1. GaAl4N5 (Immm, No. 71), [010] axis strained uniaxially by -1.5%: TM calculated VBM–CBM gap 3.45 eV
2. LaPt4Zn (Cmmm, No. 65): DFT-r2SCAN calculated VBM–CBM gap 0.00 eV
3. In3AlPAs3 (Pmm2, No. 25), P = 1 GPa: PET-MAD-S 1.6 (machine-learned potential) (remark: without LO-TO splitting) maximum zone-center phonon frequency (no LO-TO splitting) 386 cm-1
4. MoNi (P4/mmm): r²SCAN+rVV10 ΔEf 0.06 eV per atom